Zn₃Al (R3̄m, rhombohedral), (112̄0) slab, 7.0 Å film
functional: PBEsol
density of states within about 0.2 eV of the Fermi level: 0.406 states/eV per atom

LiVTiSe₄ (Cm, monoclinic), (010) slab, 8.7 Å film
functional: PBEsol
density of states within about 0.2 eV of the Fermi level: 0.433 states/eV per atom
spin polarisation near the Fermi level: 36.20 %
largest spin moment on one atom: 1.619 μB

RuCuGa₂ (P4/mmm, tetragonal), (110) slab, 8.8 Å film
functional: TM
density of states within about 0.2 eV of the Fermi level: 0.473 states/eV per atom

Np₂Rh₂In (P4/mbm, tetragonal), (100) slab, 7.5 Å film
functional: PBEsol
density of states within about 0.2 eV of the Fermi level: 2.809 states/eV per atom
spin polarisation near the Fermi level: 75.81 %
largest spin moment on one atom: 3.429 μB

TiPt (P4/mmm, tetragonal)
functional: r²SCAN
density of states within about 0.2 eV of the Fermi level: 0.983 states/eV per atom
mean Fermi velocity: 4.190 10⁵ m/s

Ca₂LaZn₂Ga₂ (R3̄m, rhombohedral)
functional: OFR2
density of states within about 0.2 eV of the Fermi level: 0.470 states/eV per atom

WMo₂Ge₆ (Fmmm, orthorhombic), (010) slab, 8.2 Å film
functional: r²SCAN
density of states within about 0.2 eV of the Fermi level: 0.561 states/eV per atom

MnP-type vanadium monosulfide, (110) slab, 8.3 Å film
functional: r²SCAN
density of states within about 0.2 eV of the Fermi level: 0.721 states/eV per atom

Hf2Se3Te (Pm)
functional: LDA
density of states within about 0.2 eV of the Fermi level: 0.109 states/eV per atom

Zr₄Ag₃ (I4/mmm, tetragonal), (100) slab, 6.7 Å film
functional: HSE06
density of states within about 0.2 eV of the Fermi level: 0.657 states/eV per atom

Sc₃AgAl₃Ge₂ (P6̄2m, hexagonal), (101̄0) slab, 17.5 Å film
functional: HSE06
density of states within about 0.2 eV of the Fermi level: 0.376 states/eV per atom

BaCd (Pm3̄m, cubic), (110) slab, 14.7 Å film
functional: PBEsol
density of states within about 0.2 eV of the Fermi level: 0.811 states/eV per atom